Computed values

a free-standing (111) film of 5 cation layers cut from polar orthorhombic (Pca21) ZrO2, polar axis c, at +3% biaxial strain, bare | LDA on r2SCAN+rVV10 geometries (remark: not checked against measurements) | energy of the equally strained crystal that it was cut from relative to the bulk monoclinic (P21/c) phase without strain: 137.1 meV per cation | vacuum level at the polarization's positive face minus that at its negative face: -0.34 eV
amorphous InGaZnO<sub>4</sub> with a low mass density of 5.24 g cm⁻³, Zn atom (bonded to 4 O; 3.68 Å from the defect) at an O vacancy (charge 0; the missing O was bonded to 1 In, 2 Ga and 1 Zn; nearest metals Zn at 1.7 Å, Ga at 1.8 Å, Ga at 1.9 Å, In at 2.5 Å and Zn at 3.7 Å) | LAK on r2SCAN geometries (remark: such values missed their lab check; a learned potential made the glass) | quadrupole coupling C_Q of ⁶⁷Zn: -25.4 MHz
bare cubic TaN(100), distorted, surface Ta atom (bonded to 5 N, and to F of the adsorbate; 0.5 Å below the adsorbate-free surface's top heavy atom; one of 2 alike) beside reacted CF4 (split into CF2 (on Ta) and 2 × F (on Ta)), coverage 0.65 per nm² | r2SCAN ΔSCF on r2SCAN+rVV10 geometries (remark: its lab check passed, but had no case like this; the thin slab distorts; the surface is metastable, as it has a lower form; the slab is probably too thin, so it may be 0.4 eV off; other products may be lower) | core-level Ta 4f7/2 binding-energy shift (relative to the substrate's own line): 0.35 eV | initial-state part of the Ta 4f7/2 shift (relative to the substrate's own line): 0.13 eV | final-state (screening) part of the Ta 4f7/2 shift (relative to the substrate's own line): 0.22 eV
Ge(100)-(2×1), with one H on each dimer atom, etch step (*Ge)2(*GeH)GeH + HBr(g) → (*Ge)2GeHBr + *GeH2 (HBr breaking the Ge-Ge dimer bond), 1.28 nm² cell | r2SCAN+rVV10 | zero-point correction to the activation barrier (from the adsorbed state): -0.05 eV | zero-point correction to the transition-state energy (relative to the separated reactants): -0.03 eV | zero-point correction to the adsorption energy before reaction: 0.02 eV | zero-point correction to the reaction energy (from the separated reactants to the product): 0.06 eV
Au (Fm-3m), Pd on Au's site next to a vacancy of Au, in the lowest form on its migration path | RPBE (remark: a rival form or path lies close; the same calculation in PBEsol missed its lab check) | relaxation volume: -11.1 Å³
monoclinic (P21/c) ZrO2 with La on 12.5% of the cation sites, Ce on 6.25% of the cation sites and compensating vacancies on 3.12% of the O sites, stress-free, one quasi-random Zr26La4Ce2O62 cell | r2SCAN+rVV10 (remark: not checked against measurements) | Hill bulk modulus: 164 GPa | Hill shear modulus: 75 GPa
atomic P on the Ni-terminated δ-Ni2Si(100) surface, axes b < a < c, 1.9 P atoms/nm², most stable site | rev-vdW-DF2 (remark: this method missed its lab check on pure metals; the clean slab may be magnetic) | adsorption energy (P taken from gaseous PH3 minus 3/2 H2, negative if exothermic): -1.43 eV
Ga + Cs system (two neutral atoms in free space), lowest-energy state found, with respect to the isolated atoms | scalar-relativistic PBE0 (remark: not checked against measurements) | interaction energy (0.7 Å apart): 808.0 eV | interaction energy (0.8 Å apart): 489.7 eV | interaction energy (0.9 Å apart): 300.8 eV | interaction energy (1 Å apart): 190.9 eV | interaction energy (1.1 Å apart): 125.8 eV | interaction energy (1.2 Å apart): 85.29 eV
(Ba + Ta)-doped rutile TiO<sub>2</sub> (8-f.u. cell, Ti sites substituted with 1 Ba and 2 Ta), energetically most favorable arrangement found, stress-free monoclinic cell (Cm) | r2SCAN+rVV10 (remark: not checked against measurements; the rutile cell is probably only metastable; the rutile cell is partly reconstructed) | largest displacement of O from its ideal site: 0.85 Å
reaction H<sub>2</sub>O<sub>2</sub> + Zn(OH)(OSn(OH)<sub>3</sub>)(H<sub>2</sub>O)<sub>2</sub> → Sn(OH)<sub>3</sub>(OOH) + Zn(OH)<sub>2</sub>(H<sub>2</sub>O)<sub>2</sub> in water, pure water as a continuum only, non-dissociated solutes at 1 mol/L | LC-ωPBE-D3(BJ)/SMD//B3LYP-D4 (remark: checked against only a few measurements) | Gibbs energy of reaction at 25 °C: 20.9 kJ/mol
(0001) surface of α-quartz (SiO<sub>2</sub>) with 9.7 geminal silanol groups per nm², C atom (in C12H33N4Zr; bonded to 3 H and N; one of 4 alike) of reacted Zr(NEtMe)4 (turned into C12H33N4Zr (with H from the slab, on O)), adsorption density 0.70 nm⁻² | r2SCAN+rVV10 (remark: other products may be lower) | shortest bond length C-H: 1.09 Å | longest bond length C-H: 1.10 Å | bond length C-N: 1.45 Å | height above the adsorbate-free surface's top heavy atom: 5.3 Å
the gas-phase reaction HF + Si(OCH3)(OSiH3)3 → Si(OH)(OSiH3)3 + CH3F, second reactant: a molecular model of a methoxy group; surface modeled: silica | ωB97X-D3(BJ) | reaction entropy at 298 K and 1 bar: 15.5 J/(mol K) | zero-point contribution to the reaction enthalpy: 3.4 kJ/mol
copper (Fm-3m), brittle cleavage along a (111) sheet of Y solutes occupying Cu lattice sites, Y areal density 4.52 nm⁻², i.e. 1 per 4 in-plane primitive cells, uncharged cell, interlayer spacing 2.06 Å at the cut | RPBE on rescaled r2SCAN geometries (remark: the same calculation in r2SCAN missed its lab check) | change in the relaxed work of separation per Y atom (its segregation energy from the crystal to the new surface, negative if it embrittles): -1.40 eV | relative change in the relaxed work of separation (from the pure crystal's): -43.0 %
gas-phase dissociation InCpMe2 → InMe2 + Cp | r2SCAN-D4//ωB97X-D3(BJ) (remark: not checked against measurements) | bond dissociation energy at 0 K: 2.43 eV
attack by the O atom of aqueous NH<sub>2</sub>OH on Ta<sub>2</sub>O<sub>5</sub> (modeled by the TaO(OH)<sub>2</sub>-OTaO(OH)<sub>2</sub> cluster) with rupture of the Ta–O bond, 3 additional explicit water molecules, 1 M etchant, pathway in which the metal first binds the incoming group | LC-ωPBE-D3(BJ)/SMD//B3LYP-D4 (remark: this method missed its lab check; the metal has fewer neighbors than in many solids, so may react far more easily than its film; the metal may hold too few waters; ωB97M-V's barriers on metals are below measured ones; forms with a further bridge, which can be much lower, were left out) | Gibbs energy barrier at 25 °C (largest rise from the reactants or any minimum reached first): 54.1 kJ/mol | log10 of the Eyring rate per bond in s⁻¹ (25 °C, 1 mol/L of etchant): 3.3
*MoCl<sub>5</sub> → *MoCl<sub>4</sub> + *Cl on Mo(110) predosed with hydrogen to 5.3 atoms nm⁻², supercell area of 1.12 nm² | harmonic transition-state theory on r2SCAN+rVV10//rev-vdW-DF2 (remark: the same calculation in rev-vdW-DF2 missed its lab check on clean surfaces' barriers; may be too fast, as any rise to the separated fragments isn't counted; further bonds break past the saddle) | log10 of the reaction probability per collision from the gas (300 °C, if the layer doesn't block it): 0.0
orthorhombic OsB2 (Pmmn), r2SCAN structure, axes a < c < b | GGA-PBEsol | mean Fermi velocity: 6.43 ×10⁵ m/s
cobalt disilicide (Fm-3m), (3 3 1) surface plane, outer planes as cut: Si/Co/Si/Si at depths of 0.0/0.3/0.6/1.2 Å | rev-vdW-DF2 (remark: not checked against measurements) | surface energy: 1.84 J/m2
the gas-phase reaction Sn(iPr)Cl3 → SnCl3 + iPr | r2SCAN-D4//PBE0-D3(BJ) | bond dissociation enthalpy at 298 K: 229.1 kJ/mol
bare Co(0001) slab, C atom (in C6H6N; bonded to H and 2 C, and to Co of the surface; one of 2 alike) of the adsorbed product of the step aniline → NHPh* + H* (aniline dissociates at a bond to H), adsorption density 1.19 nm⁻² | r2SCAN+rVV10 (remark: the product may have lower forms) | bond length C-H: 1.08 Å | bond length C-C: 1.43 Å | bond length C-Co (to the surface): 2.07 Å | height above the adsorbate-free surface's top heavy atom: 2.2 Å
gas-phase dissociative electron attachment e⁻ + tmeda → CH3NCH2CH2N(CH3)2⁻ + CH3, parent molecule: tetramethylethylenediamine | CCSD(T)//ωB97X-D3(BJ) (remark: not checked against measurements) | thermochemical threshold energy at 0 K: 2.49 eV
Y/Cl co-substituted anatase TiO<sub>2</sub> with 1 Y on the Ti sublattice and 1 Cl on the O sublattice per 16 f.u., most stable configuration found, fully relaxed, Pm symmetry, ideal anatase axes, a ≤ b | r2SCAN+rVV10 (remark: not checked against measurements; the cell is polar, so this may be a frozen ferroelectric's response; includes local shifts around the defects) | ionic polarization from formal charges: 3.8 μC/cm²
titanium trialuminide (I4/mmm), interstitial C (C<sub>i</sub>) diffusion, along the axis of minimum mobility, little anisotropy | PBEsol + harmonic transition-state theory on rescaled r2SCAN geometries and vibrations (remark: not checked against measurements) | log10 of the diffusivity in m²/s (100 °C): -34.8 | log10 of the diffusivity in m²/s (400 °C): -21.5 | log10 of the diffusivity in m²/s (800 °C): -15.5 | activation energy of diffusion (Arrhenius slope at 400 °C): 2.20 eV | log10 of the diffusion prefactor D0 in m²/s (400 °C): -5.0
Er-doped polar orthorhombic HfO<sub>2</sub> (Pca2₁) with Er on 6.25% of cation sites and charge-compensating vacancies on 1.56% of O sites, single-domain (111) epitaxial film at +2% in-plane biaxial strain, single Hf<sub>30</sub>Er<sub>2</sub>O<sub>63</sub> SQS, 1 ∥ long axis, 3 ∥ polarization defined relative to the fluorite phase | LDA (remark: not checked against measurements) | piezoelectric constant e33: -1.20 C/m² | piezoelectric constant e31: -1.55 C/m² | piezoelectric constant e32: -1.43 C/m² | piezoelectric constant e15: -0.19 C/m² | piezoelectric constant e24: 0.75 C/m²
SnNi<sub>2</sub>Sc<sub>2</sub> (P4/mbm), r2SCAN-relaxed structure | r2SCAN+SOC + Boltzmann transport with a constant mean free path (remark: not checked against measurements) | transverse orbital magnetoresistance Δρ/ρ (averaged over three axes, with field times mean free path at 100 T nm): 1.8 % | transverse orbital magnetoresistance Δρ/ρ (averaged over three axes, with field times mean free path at 1000 T nm): 35 % | longitudinal orbital magnetoresistance Δρ/ρ (averaged over three axes, with field times mean free path at 100 T nm): 0.31 % | longitudinal orbital magnetoresistance Δρ/ρ (averaged over three axes, with field times mean free path at 1000 T nm): 5.4 %
gaseous IrF3(OH)⁺, singlet, cation of: trifluoro(hydroxo)iridium | ωB97X-D3(BJ) (remark: a ground state's spin is unsure) | Hirshfeld charge on the Ir atom: 1.02 e | least positive Hirshfeld charge on one F atom: -0.10 e | most positive Hirshfeld charge on one F atom: -0.05 e | Hirshfeld charge on the hydroxo ligand: 0.18 e
SiHBr(a) → SiBr(a) + H(a) on the W(110) facet | r2SCAN+rVV10//rev-vdW-DF2 (remark: the same calculation in rev-vdW-DF2 missed its lab check) | activation barrier from the adsorbed reactant: 0.02 eV
SiGe (F-43m) with Bi replacing 3.7% of the Si atoms (8.7×10²⁰ cm⁻³), ordered alloy, periodically repeated neutral dopants, lattice constants fixed at the undoped r2SCAN values, no SOC | HSE06 on r2SCAN geometries (remark: this method missed its lab check; the Fermi level is uncertain) | Fermi level above the valence band edge: 1.296 eV
gas-phase electron-impact dissociative ionization C<sub>7</sub>F<sub>8</sub> + e⁻ → CF<sub>3</sub>⁺ + C<sub>6</sub>F<sub>5</sub> + 2e⁻, parent molecule: octafluorotoluene | r2SCAN-D4//ωB97X-D3(BJ) | thermochemical threshold energy at 0 K: 13.40 eV
layered hexagonal (held flat) Al0.75Sc0.25N with Y on 16.7% of the cation sites, clamped to the wurtzite phase's (0001) plane at +1% biaxial strain, one quasi-random Al28Sc12Y8N48 cell | r2SCAN+rVV10 | effective coordination number of Al: 3.6 | mean bond length of Al: 1.897 Å | effective coordination number of Y: 4.5 | mean bond length of Y: 2.202 Å | effective coordination number of Sc: 4.4 | mean bond length of Sc: 2.081 Å
gaseous WCl5(OMe2)⁻, triplet, anion of: pentachloro(dimethyl ether)tungsten | ωB97M-V//ωB97X-D3(BJ) (remark: the singlet is spin-contaminated, so the true gap is probably about twice this) | electronic energy of the singlet relative to the triplet: 0.33 eV
a-InGaZnO (In:Ga:Zn = 1:1:2), O atom (bonded to 1 In and 2 Ga; 3.38 Å from the defect) at interstitial H (charge +1; as a hydroxyl; nearest metals Ga at 2.3 Å, Zn at 2.4 Å, Ga at 2.7 Å, Zn at 2.9 Å and Ga at 3.6 Å) | r²SCAN (remark: not checked against measurements; a learned potential made the glass; without the cell's charged background, about 0.2 eV higher per unit of positive charge; with the core hole its sign may differ) | initial-state O 1s binding-energy shift (relative to its element's mean in the defect-free film): 0.41 eV | initial-state O 1s binding-energy shift (relative to the same atom without the defect): 0.22 eV